DFT results

Cu3Sn (space group P63/mmc) by DFT (r2SCAN) → energy of formation 0.0 eV per atom [experiment: Cu3Sn (ε): formation enthalpy -31 kJ/mol (298 K)]
In3Te2Se2 (space group C2/m, monoclinic) by r2SCAN+rVV10 → plasma frequency along a 2.60 eV, plasma frequency along b 3.78 eV, plasma frequency along c 3.94 eV, highest plasma frequency of any direction 3.94 eV
(021) Au3In surface (space group Pmmn, orthorhombic) by DFT (PBEsol) → work function 4.8 eV
BaP2 (space group P21/c), (10-2) surface by r2SCAN+rVV10 → surface energy 0.7 J/m²
Ga3AsTeSe2 (space group Cm), (001) surface by r2SCAN+rVV10 (remark: may be polar) → surface energy 0.6 J/m²
MgMo2O4 (space group Fd-3m, cubic), temperature: 300 by r2SCAN+U (remark: without scattering by spins) → lattice thermal conductivity in its best direction at 300 K by the Boltzmann equation in r2SCAN+U 19.01 W/(m K), mean lattice thermal conductivity with one isotope of each element at 300 K by the Boltzmann equation in r2SCAN+U 18.43 W/(m K), lattice thermal conductivity along a at 300 K by the Boltzmann equation in r2SCAN+U 16.93 W/(m K), lattice thermal conductivity along b at 300 K by the Boltzmann equation in r2SCAN+U 16.93 W/(m K), lattice thermal conductivity along c at 300 K by the Boltzmann equation in r2SCAN+U 19.01 W/(m K)
Zn4TeSe3 (space group P-43m, cubic) by DFT (r2SCAN) → electronic permittivity by r2SCAN 6.81
Y3Au7Si4 (space group C2/m, monoclinic) by DFT (r2SCAN) → density 11.18 g/cm³, energy above competing phases 27 meV/atom, cohesive energy 4.56 eV/atom, states at Fermi level 0.28 per eV per atom
Ti2Pd3 (space group Cmcm, orthorhombic) by DFT (PBEsol) → shear modulus 47 GPa, Young's modulus 130 GPa
(3-1-21) La6WO12 surface (space group R-3, rhombohedral) by DFT (r2SCAN) → surface energy 0.7 J/m²
zinc-blende GeSi (space group F-43m, cubic) by a photodiode's simulation (drift-diffusion, with HSE06's gap and carriers and r2SCAN's spectrum) (remark: for evenly absorbed light, since the calculation absorbs none) → photodiode bandwidth 125.95 GHz, saturation current density 56357.3 A/cm²
BaPb (space group Cmcm) by DFT (r2SCAN) → lowest plasma frequency of any direction 1.06 eV, highest plasma frequency of any direction 2.77 eV, plasma frequency along a 2.22 eV, plasma frequency along b 1.06 eV, plasma frequency along c 2.77 eV, root-mean-square Fermi velocity 5.19 10⁵ m/s
Sb2O2Se (space group I4/mmm, tetragonal) by DFT (r2SCAN) → energy of formation -0.9 eV per atom
KMg5Ga3 (space group Cmcm) by DFT (r2SCAN) → net moment 0.0 μB per atom
LaAgOS (space group P4/nmm, tetragonal), temperature: 900, bands: hse06, carriers: holes, doping: 19 by strained cells' levels (r2SCAN, without spin-orbit coupling) → holes' deformation potential 1.4 eV
BaSrZrSnO6 (space group F-43m, cubic) by r2SCAN+rVV10 → calculated least direct gap 5.17 eV